DFT results

At the r²SCAN+rVV10 level, the band of the rock of NH2 bonded to Si (the lower in wavenumber of 2 such; 2 modes per cell) at the reacting site after the step N-H* + MoCl5 → N-MoCl4* + HCl on β-Si3N4(0001) with 6.0 NH2 and 6.0 NH per nm² (1.5 nm² cell) (remark: such values missed their lab check in r2SCAN+rVV10; the product may have lower forms; less sure, as it couples to atoms that were held) shows a minimum harmonic wavenumber among the band's modes of 782 1/cm and a highest harmonic frequency in the band of 809 1/cm.
At the r²SCAN+rVV10 level, the band of the bend of OH bonded to two Al and Hf (the lower in wavenumber of 2 such; 2 modes per cell) at the reacting site after the step O-HfCl3* + H2O → O-HfCl2(OH)* + HCl (earlier: HfCl4 binds at O-H and loses Cl as HCl) on hydroxylated α-Al₂O₃(0001) (15.3 bridging OH/nm²) (1.4 nm² supercell) (remark: such values missed their lab check in r2SCAN+rVV10; the product may have lower forms; less sure, as it couples to atoms that were held) shows a minimum harmonic wavenumber among the band's modes of 855 1/cm, a highest harmonic frequency in the band of 864 1/cm, a harmonic vibrational frequency for an electric field normal to the surface of 855 1/cm and a harmonic vibrational wavenumber for polarisation in the surface plane of 861 1/cm.
According to r²SCAN+rVV10, the band of the wag of NH2 bonded to Al (3 modes per cell) at the reacting site after the step N-H* + MoO2Cl2 → N-MoO2Cl* + HCl on AlN(101̄0) surface with each top-layer Al capped by one NH₂ and each top-layer N by one H (0.9 nm² supercell) (remark: the product may have lower forms; less sure, as it couples to atoms that were held) has a minimum harmonic wavenumber among the band's modes of 637 1/cm, a highest harmonic frequency in the band of 678 1/cm, a harmonic vibrational frequency for an electric field normal to the surface of 640 1/cm and a harmonic vibrational wavenumber for polarisation in the surface plane of 656 1/cm.
At the r²SCAN+rVV10 level, the band of the Si-H stretch of SiH2 bonded to two Si (2 modes per cell) at the reacting site after the step Si2H6(g) → Si2H5* + H* (at two bonded surface atoms (bare Si and bare Si)) on otherwise H-terminated Si(110) (1.3 nm² supercell) (remark: the product may have lower forms) shows a minimum harmonic wavenumber among the band's modes of 2156 1/cm, a highest harmonic frequency in the band of 2179 1/cm, a harmonic vibrational frequency for an electric field normal to the surface of 2158 1/cm and a harmonic vibrational wavenumber for polarisation in the surface plane of 2170 1/cm.
According to r²SCAN+rVV10, the band of the antisymmetric C-H stretch of CH3 bonded to C (6 modes per cell) at the reacting site after the step AsH2C(CH3)3(g) → AsHC(CH3)3* + H* (at two bonded surface atoms (bare Al and bare As)) on clean AlAs(110) (1.4 nm² cell) (remark: the product may have lower forms) has a minimum harmonic wavenumber among the band's modes of 3036 1/cm, a highest harmonic frequency in the band of 3090 1/cm, a harmonic vibrational frequency for an electric field normal to the surface of 3053 1/cm and a harmonic vibrational wavenumber for polarisation in the surface plane of 3071 1/cm.
According to r²SCAN+rVV10, the band of the symmetric C-H stretch of CH3 bonded to N (4 modes per cell) at the reacting site before the step O-H* + O-Hf(C5H5)(NMe2)2* → (O)2Hf(C5H5)(NMe2)* + HNMe2 (earlier: HfCp(NMe2)3 binds at O-H and loses NMe2 as HNMe2) on amorphous SiO₂ surface model (OH coverage = 4.1 nm⁻²) (1.5 nm² supercell) (remark: such values missed their lab check in r2SCAN+rVV10; one small patch, and a learned potential made the glass) has a minimum harmonic wavenumber among the band's modes of 2940 1/cm, a highest harmonic frequency in the band of 2962 1/cm, a harmonic vibrational frequency for an electric field normal to the surface of 2943 1/cm and a harmonic vibrational wavenumber for polarisation in the surface plane of 2954 1/cm.
According to r²SCAN+rVV10, the band of the rock of CH3 bonded to N (mixed with the rock of CH3 bonded to C; the lower in wavenumber of 2 such; 4 modes per cell) at the reacting site after the step Ge-H* + Hf(NEtMe)4 → Ge-Hf(NEtMe)3* + HNEtMe on Ge(100)-(2×1), with one H on each dimer atom (1.3 nm² cell) (remark: the product may have lower forms) has a minimum harmonic wavenumber among the band's modes of 1096 1/cm and a highest harmonic frequency in the band of 1120 1/cm.
At the r²SCAN+rVV10 level, the band of the N-H stretch of hydrogen-bonded NH3 bonded to Ga (mixed with the N-H stretch of hydrogen-bonded NH2 bonded to Ga; the highest in wavenumber of 3 such; 3 modes per cell) on GaN(0001), with NH2 on three in four of the top Ga atoms and NH3 on the rest (1.0 nm² cell) (remark: the slab has an unscreened polarization field) shows a minimum harmonic wavenumber among the band's modes of 3348 1/cm and a highest harmonic frequency in the band of 3353 1/cm.
At the r²SCAN+rVV10 level, the band of the antisymmetric C-H stretch of CH3 bonded to C (2 modes per cell) at the reacting site after the step OH* + EtSH → SEt* + H2O on hydroxylated monoclinic HfO2(-111), with 2.3 terminal OH and 2.3 bridging OH per nm² (1.3 nm² cell) (remark: such values missed their lab check in r2SCAN+rVV10; the product may have lower forms) shows a minimum harmonic wavenumber among the band's modes of 3080 1/cm and a highest harmonic frequency in the band of 3085 1/cm.
According to r²SCAN+rVV10, the band of the wag of SH2 bonded to Zn (the lower in wavenumber of 2 such; 3 modes per cell) on one-third dissociated H₂S monolayer on zinc-blende ZnS(110) (one molecule per surface Zn, fragments SH and H) (1.2 nm² supercell) has a minimum harmonic wavenumber among the band's modes of 496 1/cm and a highest harmonic frequency in the band of 515 1/cm.
At the r²SCAN+rVV10 level, the band of the rock of CH3 bonded to Si (mixed with the antisymmetric Si-C stretch of CH3 bonded to Si; the 3rd highest in wavenumber of 3 such; 2 modes per cell) at the reacting site after the step O-H* + SiMe3(NMe2) → O-SiMe3* + HNMe2 on hydroxylated monoclinic ZrO2(-111), with 4.5 bridging OH per nm² (1.3 nm² cell) (remark: such values missed their lab check in r2SCAN+rVV10; the product may have lower forms) shows a minimum harmonic wavenumber among the band's modes of 668 1/cm and a highest harmonic frequency in the band of 687 1/cm.
According to r²SCAN+rVV10, the band of the Ta-O stretch of OH bonded to Ta (the higher in wavenumber of 2 such; 3 modes per cell) on amorphous Ta₂O₅ surface model (OH coverage = 4.7 nm⁻²) (1.3 nm² supercell) (remark: such values missed their lab check in r2SCAN+rVV10; one small patch, and a learned potential made the glass) has a minimum harmonic wavenumber among the band's modes of 669 1/cm, a highest harmonic frequency in the band of 728 1/cm, a harmonic vibrational frequency for an electric field normal to the surface of 708 1/cm and a harmonic vibrational wavenumber for polarisation in the surface plane of 689 1/cm.
At the r²SCAN+rVV10 level, the band of the O-H stretch of OH bonded to three La (8 modes per cell) on hydroxyl-terminated hexagonal La₂O₃(0001) with a surface OH density of 10.0 nm⁻² (1.2 nm² supercell) (remark: such values missed their lab check in r2SCAN+rVV10; one of several forms of this termination) shows a minimum harmonic wavenumber among the band's modes of 3764 1/cm, a highest harmonic frequency in the band of 3817 1/cm, a harmonic vibrational frequency for an electric field normal to the surface of 3799 1/cm and a harmonic vibrational wavenumber for polarisation in the surface plane of 3779 1/cm.
At the r²SCAN+rVV10 level, the band of the O-H stretch of weakly hydrogen-bonded OH bonded to Hf and three Mg (2 modes per cell) at the reacting site after the step O-H* + HfCl4 → O-HfCl3* + HCl on hydroxylated MgO(111), with 13.1 bridging OH per nm² (0.9 nm² supercell) (remark: such values missed their lab check in r2SCAN+rVV10; the product may have lower forms) shows a minimum harmonic wavenumber among the band's modes of 3678 1/cm and a highest harmonic frequency in the band of 3682 1/cm.
According to r²SCAN+rVV10, the band of the Si-H stretch of SiH bonded to three C (12 modes per cell) on 4H-SiC(0001), with one H on each top Si atom (1.0 nm² cell) has a minimum harmonic wavenumber among the band's modes of 2172 1/cm and a highest harmonic frequency in the band of 2204 1/cm.
At the r²SCAN+rVV10 level, the band of the bend of CH bonded to three C (mixed with the motion of the slab's own bonds; 10 modes per cell) at the reacting site before the step C-H* + MoO2Cl2 → C-MoO2Cl* + HCl on H/diamond(111) (one H on each outermost C) (0.9 nm² supercell) shows a minimum harmonic wavenumber among the band's modes of 1244 1/cm and a highest harmonic frequency in the band of 1293 1/cm.